ZrGa2Al (I-4m2) by r2SCAN -> magnetization M 0.0 μB per atom
Sc3In2N2 (P-3m1) by r2SCAN -> compression modulus 111 GPa
PbHf2SnSe2S4 (Pmn21) by r2SCAN+rVV10 -> atomic volume 24 Å³/atom
CuAl2O3(OH) (P21/m), scheme: MBD-FI, parts: layers by HSE06+TS (on r2SCAN+D4's structures) -> E_exf (HSE06+TS) 144.6 meV/Å²